Calculated properties

| formula | symmetry | theory | remark | E_form [eV/atom] |
|---|---|---|---|---|
| CsRb3TeSe | I212121 | DFT (PBEsol) | - | -1.0 |
| Br2 I1 La1 | Cmc2₁ | rev-vdW-DF2 | - | -2.2 |
| Pd3 Pt1 Sr2 | R3̄m | SCAN+rVV10 | doubtful: it includes the strain energy of another functional's geometry | -0.8 |
| Co1 Re2 Sn3 | Cmmm | r2SCAN meta-GGA | - | 0.3 |